compound  symmetry  case  functional  remark  result
monoclinic zirconium dioxide  P21/c  N substitutional on O, charge -1, on the O site with 4 Zr at 2.15 to 2.27 Å, atom: O with 3 Zr at 2.05 to 2.14 Å, 4.3 Å from the defect  PBEsol ΔSCF on r²SCAN geometries  such values missed their lab check  oxygen 1s core-electron binding energy minus its value at the same site in the defect-free lattice -0.31 eV; O 1s XPS chemical shift vs. the mean of all oxygen sites in the defect-free crystal -0.54 eV
HfO2 on Si(110) with an interfacial SiO2 layer  -  O atom (bonded to 2 Si at 1.62 Å with an angle of 126°; 2.5 Å from the defect's centre; 2.5 Å into the amorphous SiO2 from the Si/SiO2 interface at the channel's upper face) at an O vacancy (charge 0; 2.5 Å into the amorphous SiO2 from the Si/SiO2 interface at the channel's upper face) in a stack  r²SCAN ΔSCF on HSE06 geometries  atoms' shifts narrowly missed their lab check; one small model of the interface  O 1s XPS chemical shift from the mean line inside the amorphous SiO2 on the top face of the channel in the defect-free stack -0.23 eV
zircon-type hafnium orthosilicate  -  Si-on-Hf antisite defect, charge -2, atom: O with 2 Si at 1.63 to 1.91 Å and 1 Hf at 2.22 Å, 1.9 Å from the defect  r²SCAN ΔSCF  such values missed their lab check  O 1s XPS chemical shift relative to the defect-free host -0.56 eV; initial-state component of the oxygen 1s XPS chemical shift, referenced to the defect-free host -0.43 eV; core-hole screening component of the oxygen 1s XPS chemical shift vs. the defect-free crystal -0.13 eV
atomistic model 3 of SiO2 on the (001) surface of silicon  -  O atom (bonded to 2 Si at 1.60 to 1.64 Å with an angle of 149°; 3.0 Å from the defect's centre; 4.2 Å into the amorphous SiO2 from the interface) at interstitial H (charge -1; 4.5 Å into the amorphous SiO2 from the interface) in a stack  HSE06 ΔSCF  atoms' shifts narrowly missed their lab check; one small model of the interface  ΔBE(O 1s) vs. the interior mean of defect-free amorphous SiO2 -1.14 eV
non-crystalline InGaZnO4 formed by cooling at 3 kelvin per picosecond  -  random atom, defects: none  r²SCAN ΔSCF  not checked against measurements; a learned potential made the glass  average O 1s binding energy shift of 56 sites with respect to the O average in the defect-free film 0.04 eV; lowest O 1s core-level shift among 56 sites, relative to the mean O 1s binding energy of the defect-free film -0.83 eV; maximum ΔE_B(O 1s) over 56 sites, referenced to the mean for O in the defect-free film 0.97 eV; 1σ of the O 1s CLS (N = 56 sites) 0.43 eV; relative O 1s binding energy (O mean in the defect-free film set to zero), mean across the 7 sites with 2 Ga + 1 Zn coordination 0.28 eV; relative O 1s binding energy (O mean in the defect-free film set to zero), mean across the 3 sites with 1 Ga + 2 Zn coordination -0.31 eV
a-In-Zn-O (cation ratio In:Zn = 5:1)  -  O atom (of a hydroxyl; neighbours In at 2.10 Å (which has 4 O), In at 2.29 Å (6 O), In at 2.38 Å (6 O); H at 1.002 Å; 1.0 Å from the defect) at interstitial H (charge +1; as a hydroxyl; nearest metals In at 2.5 Å, In at 2.7 Å, In at 2.8 Å, In at 2.8 Å and In at 2.9 Å)  LAK ΔSCF on r²SCAN geometries  a learned potential made the glass; without the cell's charged background, about 0.2 eV higher per unit of positive charge  XPS chemical shift ΔE_b of the O 1s level relative to its mean in the defect-free film 1.70 eV
amorphous Ga-Zn oxide (Ga:Zn = 1:1)  -  O atom (neighbours Ga at 1.77 Å (which has 3 O), Ga at 1.80 Å (4 O); 2.88 Å from the defect) at an O vacancy holding two H (charge 0; as two H on metals; the missing O was bonded to 2 Ga and 2 Zn; nearest metals Ga at 1.9 Å, Zn at 2.3 Å, Zn at 2.7 Å, Zn at 3.0 Å and Ga at 3.0 Å)  r²SCAN ΔSCF  not checked against measurements; a learned potential made the glass  XPS chemical shift ΔE_b of the O 1s level relative to its mean in the defect-free film -0.92 eV
Si(001)–Si4O5N2 interface  -  O atom (bonded to 2 Si at 1.67 to 1.70 Å with an angle of 151°; 1.4 Å from the defect's centre; 0.1 Å into the Si from the interface) at a Si vacancy (charge 0; 0.6 Å into the Si from the interface) in a stack  r²SCAN ΔSCF on HSE06 geometries  atoms' shifts narrowly missed their lab check; one small model of the interface; atoms move off their sites; includes this model's interface dipole  ΔBE(O 1s) vs. the interior mean of defect-free amorphous Si4O5N2 -0.80 eV
HfO2(-111) (monoclinic, hydroxylated, 2.3 terminal OH nm⁻² + 2.3 bridging OH nm⁻²)  -  O atom (in Cl2HHfO; bonded to H and Hf, and to Hf of the surface) of the adsorbed product of the step O-HfCl3* + H2O → O-HfCl2(OH)* + HCl (earlier: HfCl4 binds at O-H and loses Cl as HCl), adsorbed at a surface density of 0.76 × 10¹⁴ per cm²  r²SCAN ΔSCF on r²SCAN+rVV10 geometries  not checked against measurements; the product may have lower forms  O 1s core-level shift with respect to O bound to 2 H atoms in gaseous H2O -3.00 eV; O 1s binding-energy shift excluding final-state relaxation, relative to O coordinated to 2 H in gaseous H2O 0.30 eV; final-state component ΔE_final of the O 1s shift from O bonded to 2 H in H2O gas -3.30 eV
pristine Ru(0001)  -  O atom (bonded to C and Hf, and to Ru of the surface; one of 3 alike) of intact adsorbed Hf(OMe)4, adsorbed at a surface density of 0.99 × 10¹⁴ per cm²  r²SCAN ΔSCF on r²SCAN+rVV10 geometries  not checked against measurements  core-level O 1s binding-energy shift (relative to O bonded to C and Hf in gaseous Hf(OMe)4, after adding the adsorbate-free surface's work function) -0.73 eV; initial-state part of the O 1s shift (relative to O bonded to C and Hf in gaseous Hf(OMe)4, after adding the adsorbate-free surface's work function) 1.87 eV; final-state (screening) part of the O 1s shift (relative to O bonded to C and Hf in gaseous Hf(OMe)4, after adding the adsorbate-free surface's work function) -2.60 eV
TiN(001)/monoclinic HfO2(010)/TiN(001) capacitor with excess oxygen (3.7 atoms/nm²)  -  O atom (bonded to 1 Ti at 1.93 Å and 2 Hf at 2.13 to 2.25 Å; 3.1 Å from the defect's centre; 2.1 Å into the monoclinic HfO2(010) from the electrode's outer plane) at O on N's site (in the electrode's outer plane) in a stack  PBEsol ΔSCF on r²SCAN geometries  atoms' shifts narrowly missed their lab check; one small model of the interface  O 1s binding energy shift with respect to the same atom without the defect 0.05 eV; initial-state contribution to the O 1s core-level shift relative to the same atom without the defect 0.07 eV; O 1s chemical shift due to final-state effects, relative to the same atom in the defect-free system -0.02 eV
amorphous SiO2 on rutile SnO2(101)  -  mean line of the regular O atoms inside the amorphous SiO2 in a stack  PBEsol ΔSCF on HSE06 geometries  one small model of the interface; includes this model's interface dipole  core-level O 1s binding-energy shift (relative to the mean line inside the rutile SnO2) 1.14 eV
beta-silicon nitride  -  vacancy–O complex (Vac(N)–O(N)), charge 0, on the N site with 3 Si at 1.73 Å and the N site with 3 Si at 1.73 to 1.74 Å, atom: O with 2 Si at 1.65 Å, part of the defect  HSE06 ΔSCF on r²SCAN geometries  such values missed their lab check  O 1s core-level binding energy shift relative to substitutional O on the N site in charge state +1 -1.90 eV
amorphous SiO2 surface at a coverage of 4.1 OH per nm²  -  O atom (in a molecule with no bond to the surface; bonded to C; accepting 2 H bonds from O) of intact adsorbed MeCHO, adsorbed at a surface density of 0.69 × 10¹⁴ per cm²  PBEsol ΔSCF on r²SCAN+rVV10 geometries  not checked against measurements; one small patch, and a learned potential made the glass; the surface is metastable, as it has a lower form; at best metastable, as a reacted form is lower; less sure, as electrons probably drifted into a level that the hole pulls down  core-level O 1s binding-energy shift (relative to O bonded to C in gaseous MeCHO) 0.53 eV
Si(001)–HfO2 interface  -  O atom (bonded to 4 Hf at 2.03 to 2.35 Å; 3.8 Å into the amorphous HfO2 from the interface) in a stack  r²SCAN ΔSCF on HSE06 geometries  atoms' shifts narrowly missed their lab check; one small model of the interface  O 1s core-electron binding energy shift (ΔCEBE), with the a-HfO2 interior average set to zero 0.06 eV
α-aluminum oxide  -  Ni substitutional on Al, charge +1, atom: O with 3 Al at 1.88 to 2.00 Å and 1 Ni at 1.90 Å, 1.9 Å from the defect  r²SCAN ΔSCF  such values missed their lab check  O 1s XPS chemical shift relative to the defect-free host 0.54 eV; initial-state component of the oxygen 1s XPS chemical shift, referenced to the defect-free host 1.52 eV; core-hole screening component of the oxygen 1s XPS chemical shift vs. the defect-free crystal -0.98 eV
pristine Rh(111)  -  O atom (in O2; bonded to O, and to Rh of the surface) of reacted O3 (split into O (on Rh) and O2 (on Rh)), adsorbed at a surface density of 1.01 × 10¹⁴ per cm²  PBEsol ΔSCF on r²SCAN+rVV10 geometries  not checked against measurements; other products may be lower  core-level O 1s binding-energy shift (relative to O bonded to 2 O in gaseous O3, after adding the adsorbate-free surface's work function) -11.19 eV
clean Si(100)-p(2×2) surface with asymmetric dimers  -  O atom (in C6H15O3Si; bonded to C and Si, and to Si of the surface) of reacted Si(OEt)4 (split into C6H15O3Si (on Si) and C2H5O (on Si)), adsorbed at a surface density of 0.85 × 10¹⁴ per cm²  HSE06 ΔSCF on r²SCAN+rVV10 geometries  not checked against measurements; other products may be lower  O 1s binding energy shift vs. O bound to C and Si in gaseous Si(OEt)4 1.59 eV
In2O3 in the amorphous state  -  O atom (of a hydroxyl; neighbours In at 2.27 Å (which has 4 O), In at 2.32 Å (5 O), In at 2.34 Å (5 O); H at 0.993 Å; 0.99 Å from the defect) at interstitial H (charge -1; as a hydroxyl; nearest metals In at 2.6 Å, In at 2.7 Å, In at 2.8 Å, In at 2.8 Å and In at 3.1 Å)  HSE06 ΔSCF on r²SCAN geometries  a learned potential made the glass; it may ionize in a larger cell; metals trap two of the electrons, and in HSE06 such forms are almost never as stable as charge +1; includes a lasting rearrangement of the glass; without the cell's charged background, about 0.2 eV higher per unit of positive charge  XPS chemical shift ΔE_b of the O 1s level relative to its mean in the defect-free film 1.31 eV
SiO2 on the {0001} faces of 4H-SiC (structural model 3)  -  O atom (bonded to 2 Si at 1.61 to 1.66 Å with an angle of 145°; 3.6 Å from the defect's centre; 1.6 Å into the amorphous SiO2 from the interface at the C face (000-1) of 4H-SiC) at interstitial C (charge 0; 0.4 Å into the amorphous SiO2 from the interface at the C face (000-1) of 4H-SiC) in a stack  HSE06 ΔSCF  atoms' shifts narrowly missed their lab check; one small model of the interface; a lower structure may be missing  ΔBE(O 1s) vs. the interior mean of defect-free amorphous SiO2 -1.26 eV
a-In-Ga-O (cation ratio In:Ga = 1:2)  -  O atom (neighbours In at 2.08 Å (which has 6 O), In at 2.17 Å (6 O), In at 2.17 Å (5 O), In at 2.63 Å (5 O); 2.7 Å from the defect) at interstitial H (charge -1; as H on metal; nearest metals In at 1.8 Å, In at 2.0 Å, Ga at 2.8 Å, In at 3.0 Å and In at 3.6 Å)  LAK ΔSCF on r²SCAN geometries  not checked against measurements; a learned potential made the glass; usually not the lowest form at this charge; includes a lasting rearrangement of the glass; without the cell's charged background, about 0.2 eV higher per unit of positive charge  XPS chemical shift ΔE_b of the O 1s level relative to its mean in the defect-free film -0.98 eV
pristine W(110)  -  O atom (bonded to 3 W of the surface) of adsorbed atomic O, adsorbed at a surface density of 0.88 × 10¹⁴ per cm²  r²SCAN ΔSCF on r²SCAN+rVV10 geometries  not checked against measurements  O 1s BE shift from O with 2 bonded H neighbors in H2O vapor (WF of the adsorbate-free surface added) -4.44 eV; initial-state (IS) shift of the O 1s core-electron binding energy from that of O attached to 2 H in gaseous H2O, corrected by adding the adsorbate-free surface's work function 1.52 eV; O 1s binding-energy shift due to final-state effects, relative to oxygen bonded to 2 hydrogen atoms in gaseous H2O, after adding the work function of the surface without adsorbates -5.96 eV
In-Ga-Zn oxide (amorphous, 1:3:2 metal atomic ratio)  -  O atom (of a hydroxyl; neighbours Ga at 1.90 Å (which has 4 O), Ga at 1.96 Å (4 O); H at 0.991 Å; 0.99 Å from the defect) at interstitial H (charge -1; as a hydroxyl; nearest metals Ga at 2.4 Å, Ga at 2.5 Å, Ga at 2.5 Å, Ga at 2.7 Å and In at 3.3 Å)  LAK ΔSCF on r²SCAN geometries  a learned potential made the glass; it may ionize in a larger cell; metals trap two of the electrons, and in HSE06 such forms are almost never as stable as charge +1; without the cell's charged background, about 0.2 eV higher per unit of positive charge  XPS chemical shift ΔE_b of the O 1s level relative to its mean in the defect-free film 1.43 eV
amorphous Ga-Zn oxide (Ga:Zn = 1:5)  -  O atom (of a hydroxyl; neighbours Zn at 2.01 Å (which has 4 O), Zn at 2.09 Å (4 O), Zn at 2.18 Å (4 O); H at 0.969 Å; 0.97 Å from the defect) at interstitial H (charge +1; as a hydroxyl; nearest metals Zn at 2.6 Å, Zn at 2.7 Å, Zn at 2.8 Å, Zn at 3.0 Å and Zn at 3.0 Å)  r²SCAN ΔSCF  a learned potential made the glass; includes a lasting rearrangement of the glass; without the cell's charged background, about 0.2 eV higher per unit of positive charge  XPS chemical shift ΔE_b of the O 1s level relative to its mean in the defect-free film 1.60 eV